W (space group Im$\bar{3}$m), migration of a substitutional Ir impurity atom into a neighboring V_W, migration path of 2.74 Å, initial-to-final site vector (0.5, 0.5, 0.5) in crystal coordinates by r2SCAN + a wind-force scattering model (remark: this method missed its lab check; its sign is often wrong in transition metals) → electron-wind coefficient K = Z*$_{wind}$ ρ for current along the jump (negative for a push along the electron flow) -455 μΩ-cm
Ru(CO)$_4$* → Ru(CO)$_3$* + CO* on Ru/Si-terminated RuSi(110) with the CsCl structure by rev-vdW-DF2 (remark: this method missed its lab check; an earlier saddle may be higher; it probably has a faster way to split; no saddle was found on the path) → proposed-path barrier height above the adsorbed initial state 0.32 eV, maximum energy along the proposed reaction path, relative to the gas-phase reactant -3.02 eV
gaseous (N,N'-diisopropylacetamidinato)copper dimer ([Cu(iPr-amd)]2), C atom (bonded to 3 H and C; C-C 1.51 Å; one of 2 alike), in the isolated-molecule limit by r2SCAN+rVV10 → bond distance R(C–H) 1.09 Å
gas-phase ion-pair formation e⁻ + PHMe2 → PHMe⁺ + CH3⁻ + e⁻ by ωB97M-V//ωB97X-D3(BJ) (remark: not checked against measurements) → thermochemical reaction threshold ΔE(0 K) 11.61 eV
NbRh (space group P4/mmm), DFT-r2SCAN optimised crystal structure by r2SCAN + SOC (remark: the lattice has imaginary phonons at 295 K in one or more functionals) → average Fermi velocity 6.96 ×10⁵ m/s
hydroxylated anatase TiO$_2$(001) at a terminal OH coverage of 4.7 nm⁻², C atom (in C2H5S; bonded to 2 H, C and S) of the adsorbed product of the step OH* + EtSH → SEt* + H2O, 0.78 nm⁻² coverage by r2SCAN on r2SCAN+rVV10 geometries (remark: the real surface's full reconstruction is left out; the product may have lower forms) → Q$_{Bader}$ of C (ground state) -0.03 e, net Bader charge of the core-ionized carbon atom, core-hole charge included -1.05 e, extra electrons in the adsorbate's Bader volumes with the core hole relative to the ground state (overestimate of charge transfer) 0.24
gaseous MoCl(OEt)⁻, sextet, anion of: chloro(ethoxo)molybdenum by PBE0-D3(BJ)//ωB97X-D3(BJ) → electronic energy of the S = 3/2 state relative to the S = 5/2 state 0.63 eV
substitutional La on the Zr site with a paired O vacancy at the 180° domain boundary on the (100) plane in polar Pca2₁ ZrO$_2$, tetragonal mode preserved across the wall, polar layers in registry, q = +1, defect pair at (0, 0, 0) and (0.25, -0.25, 0.25) in the nonpolar parent cell, 3-fold coordinated O site, one pair per 51 Å² of wall by HSE06 on r2SCAN+rVV10 geometries (remark: not checked against measurements; the defect changes its form as the wall passes; the defect's form is only metastable; uncorrected for its images' field, which can attract the wall) → magnitude of the defect energy difference between the two domains 0.355 eV
isolated neutral C–Cs atom pair, lowest state found, E(AB) − E(A) − E(B) by scalar-relativistic PBE0 (remark: not checked against measurements) → E$_{int}$ at R = 1 Å 69.37 eV, E$_{int}$ at R = 1.1 Å 44.35 eV, E$_{int}$ at R = 1.2 Å 27.98 eV, E$_{int}$ at R = 1.3 Å 17.47 eV, E$_{int}$ at R = 1.4 Å 10.78 eV, E$_{int}$ at R = 1.5 Å 6.519 eV
H_i close to the Si(001)–Si$_4$O$_5$N$_2$ boundary, amorphous Si$_4$O$_5$N$_2$ layer, 4.3 Å away from interface 1, bonded to 1 nitrogen when the charge is +1 and to 1 silicon when it is -1 by HSE06 (remark: one site in one model; shallow levels aren't counted) → charge state of lowest formation energy with E$_F$ at the silicon valence band edge 1 e, most stable charge state for a Fermi level at the Si conduction-band edge -1 e
amorphous InGaZnO$_4$ with a low mass density of 5.24 g cm⁻³, Ga atom (neighbours O at 1.84, 1.85, 1.90 and 1.91 Å; nearest metal Zn at 3.07 Å; 2.88 Å from the defect) at interstitial H (charge +1; as a hydroxyl; nearest metals In at 2.4 Å, In at 2.6 Å, Ga at 2.9 Å, Ga at 3.0 Å and Zn at 3.2 Å) by LAK ΔSCF on r2SCAN geometries (remark: not checked against measurements; a learned potential made the glass; without the cell's charged background, about 0.2 eV higher per unit of positive charge) → ΔE$_B$(Ga 2p) with respect to the pristine-film Ga average 0.09 eV
(001)-oriented polar orthorhombic HfO$_2$ (space group Pca2_1) between short-circuited (0001)-oriented titanium electrodes, 8 cation layers thick, hcp Ti strained to match the film, abrupt interfaces, single domain, polarization relative to cubic fluorite by LDA on r2SCAN+rVV10 geometries (remark: not checked against measurements) → out-of-plane internal field E$_{int}$ in the film (positive if parallel to the polarization) -1.2 MV/cm
Cu, complex formed by a Cu vacancy and Ag on a lattice site, ground-state configuration along the migration path by RPBE (remark: the same calculation in PBEsol missed its lab check) → V$_{rel}$ 2.4 Å^3
dried amorphous SiO2, with strained, exposed Si and 1.4 free OH per nm², C atom (bonded to H, 2 C and N; one of 2 alike) of intact adsorbed SiH3(NiPr2), coverage 0.69 per nm² by PBEsol ΔSCF on r2SCAN+rVV10 geometries (remark: its lab check passed, but had no case like this; one small patch, and a learned potential made the glass; the surface is metastable, as it has a lower form; at best metastable, as a reacted form is lower) → C 1s binding energy (referenced to the vacuum level of the adsorbate-free surface, calibrated to one measured line) 291.88 eV
a-Si$_3$N$_4$ surface bearing 4.3 NH$_2$ groups and 4.3 NH groups per nm², reaction Ru(tmm)(CO)3 → Ru(tmm)(CO)2* + CO (Ru(tmm)(CO)3 = tricarbonyl(trimethylenemethane)ruthenium) at a full inhibitor layer of benzotriazole (bound by benzotriazole + NH2* → C6H4N3* + NH3; 3.4 per nm²), A = 1.16 nm², P = 10 Pa by transition-state theory on rev-vdW-DF2//r2SCAN+rVV10 (remark: not checked against measurements; from a constrained structure, not a true saddle; its edge-sharing tetrahedra may be unusually reactive; one patch of a glass that a learned potential made; the slab has a lower form; with estimated vibrations) → Arrhenius activation energy at 250 °C, relative to the adsorbed state 3.73 eV, common logarithm of the forward reaction rate coefficient (per second, from the adsorbed state) at 250 °C -22.5, log10 of the probability of reaction per gas-surface collision at 250 °C -36.2
the aqueous cleavage of the Si-N bond of Si(NH2)(OH)2-NH2 (a cluster model of silicon nitride) by HF2⁻, 3 further explicit waters, etchant at 1 mol/L, associative path by DLPNO-CCSD(T)/CBS//B3LYP-D4 plus ωB97M-V/SMD solvation (remark: this method missed its lab check) → ΔG of the reactant complex vs. separated reactants (25 °C) 11.1 kJ mol⁻¹, first transition-state free energy referenced to the reactants at infinite separation (silicon–fluorine bond formation, 25 °C) 44.6 kJ mol⁻¹, ΔG for forming the first intermediate, an adduct, from the separate reactants at 25 °C -28.1 kJ mol⁻¹, relative Gibbs energy of the adduct INT2 (25 °C, separated reactants as zero) -38.2 kJ mol⁻¹, free energy of the second transition state (Si–N bond breaking) relative to the isolated reactants at 25 °C -20.9 kJ mol⁻¹, Gibbs free energy change from the separated reactants to the product complex at 25 °C -60.5 kJ mol⁻¹
single vacancy at the (111) surface of face-centered cubic iridium, extended 150-site supercell, bulk-truncated surface by r²SCAN (remark: not checked against measurements) → E$_{form}$ vs. bulk 1.82 eV
clean Ru(0001), reaction Mo(NMe2)4 → C8H23MoN4* + H* (by C-H scission; Mo(NMe2)4 = tetrakis(dimethylamido)molybdenum), A = 1.01 nm², P = 10 Pa by transition-state theory on rev-vdW-DF2//r2SCAN+rVV10 (remark: this method missed its lab check on sticking probabilities; crowded by its periodic images) → Arrhenius activation energy at 250 °C, relative to the adsorbed state 0.20 eV, common logarithm of the forward reaction rate coefficient (per second, from the adsorbed state) at 250 °C 11.0, log10 of the back-reaction rate constant in s⁻¹ at 250 °C 4.4, log10 of the probability of reaction per gas-surface collision at 250 °C 0.0
amorphous mixed oxide of indium, gallium and zinc in the atomic proportions 2:1:2, O atom (bonded to 3 In; 3.49 Å from the defect) at an O vacancy holding two H (charge +2; as one H on metal and a hydroxyl; the missing O was bonded to 1 In, 1 Ga and 2 Zn; nearest metals Zn at 1.8 Å, Zn at 2.0 Å, Ga at 2.2 Å, In at 2.9 Å and Zn at 3.3 Å) by LAK on r2SCAN geometries (remark: such values missed their lab check; a learned potential made the glass) → ¹⁷O quadrupolar coupling constant C_Q 3.68 MHz
Co$_2$(CO)$_8$/AlH$_3$(N(CH$_3$)$_3$) thermal ALD process for CoAl on Al/Co-terminated CoAl(110), doses: 10 Pa for 2 s then 100 Pa for 10 s, with 5 s purges by a mean-field microkinetic model on rev-vdW-DF2 (worse than guessing on published processes) (remark: this model missed its lab check; growth from the precursor alone may be false; the model has no sink for the precursor's carbon, so any that stays limits growth; by-products leave only because the model's crowding weakens their binding; unlimited, CVD-like growth from an endless supply of gas, off the film's composition, with solid C favoured; the co-reactant alone keeps depositing its own metal) → net growth per cycle (GPC) of Al at 200 °C 83000 atoms/nm², net growth per cycle (GPC) of Co at 200 °C 5900 atoms/nm², net growth per cycle (GPC) of Al at 300 °C 2e+06 atoms/nm², net growth per cycle (GPC) of Co at 300 °C 170000 atoms/nm², net growth per cycle (GPC) of Al at 400 °C 1.1e+07 atoms/nm², net growth per cycle (GPC) of Co at 400 °C 160000 atoms/nm²
N adatom on freestanding monolayer 1T-SnS$_2$ by r2SCAN+rVV10 (remark: the same atoms are lower as another defect; not checked against measurements) → binding energy of the free neutral atom to the sheet (positive if bound) 2.11 eV
gas-phase dissociative electron attachment e⁻ + PCl2(NHtBu) → PCl2⁻ + NHtBu by B2GP-PLYP-D3(BJ)//ωB97X-D3(BJ) (remark: not checked against measurements) → thermochemical reaction threshold ΔE(0 K) 1.76 eV
cubic BAs, complex formed by H in an interstitial position and H in an interstitial position, charge 0, C3v symmetry, local vibrational mode: the 3rd highest of 6, a bend or wag of H across its bond to B, 2-fold degenerate by r²SCAN (remark: the cell may be too small) → harmonic frequency 1139 cm^-1, harmonic mode frequency ω (64-site supercell, Brillouin zone sampled at one point) 1117 cm^-1, harmonic frequency with both H atoms of the defect replaced by D 818 cm^-1
monoclinic HfO$_2$, B in an interstitial position, total magnetization (μB): 0 for q = -1, 1 for q = -2 by DD-r2SCAN (remark: one charge is never the lowest (negative U)) → (2-/-) level relative to the valence band maximum 5.57 eV, (2-/-) level's depth below the conduction band minimum 1.01 eV
amorphous In-Ga-Zn oxide (In:Ga:Zn = 2:3:1), O atom (of those within 4 Å) whose 1s level changes most at an O vacancy holding one H (charge +1) by HSE06 ΔSCF on r2SCAN geometries (remark: not checked against measurements; a learned potential made the glass; some sites include a lasting rearrangement of the glass) → 1σ spread of the O 1s core-level binding-energy shift over 6 sites 0.37 eV
4H-SiC (space group P63mc), interstitial F next to interstitial F, 4H polytype, charge 0, C1 symmetry, local vibrational mode: the highest of 2, mainly a stretch of Si-F, in a phonon gap by r²SCAN (remark: its lab check passed, but had no case like this) → isotope shift of the harmonic wavenumber (¹³C in place of ¹²C at a nearby C) -10.0 cm-1
Cl⁻ production by DEA to gas-phase GaCl(OH)$_2$ with Ga(OH)$_2$ as the neutral fragment by ωB97M-V//ωB97X-D3(BJ) (remark: not checked against measurements) → thermochemical reaction threshold ΔE(0 K) 0.68 eV
a-Ga-Zn-O (cation ratio Ga:Zn = 1:2), Ga atom (bonded to 4 O; 3.62 Å from the defect) at an O vacancy holding one H (charge +1; as H on metal; the missing O was bonded to 2 Ga and 2 Zn; nearest metals Ga at 1.7 Å, Zn at 2.5 Å, Zn at 2.7 Å, Zn at 3.4 Å and Ga at 3.6 Å) by LAK on r2SCAN geometries (remark: such values missed their lab check; a learned potential made the glass; includes a lasting rearrangement of the glass) → ⁷¹Ga quadrupole coupling constant (C_Q) -8.8 MHz
the gas-phase ion-pair formation e⁻ + Rh(CO)(PH3) → Rh(CO)⁻ + PH3⁺ + e⁻ by r2SCAN-D4//ωB97X-D3(BJ) (remark: not checked against measurements) → thermochemical reaction threshold ΔE(0 K) 9.77 eV
gas-phase dissociation Ru(allyl)Br → RuBr + allyl by B2GP-PLYP-D3(BJ)//ωB97X-D3(BJ) (remark: not checked against measurements) → D_0 3.22 eV
gaseous Rh(O)H, name: hydridooxorhodium by ωB97M-V//ωB97X-D3(BJ) → energy of the optimised cation relative to the vertically ionised molecule -0.20 eV
gas-phase reaction SiHMe(OEt)2 + NH3 → SiHMe(NH2)(OEt) + EtOH by transition-state theory on r2SCAN-D4//PBE0-D3(BJ) (remark: not checked against measurements; the barrier from the reactants' complex may be much higher) → log10(k′/s⁻¹), with k′ the pseudo-first-order rate constant at 100 Pa co-reactant and 200 °C -9.9, log10(k′/s⁻¹), with k′ the pseudo-first-order rate constant at 100 Pa co-reactant and 300 °C -7.9, log10(k′/s⁻¹), with k′ the pseudo-first-order rate constant at 100 Pa co-reactant and 400 °C -6.4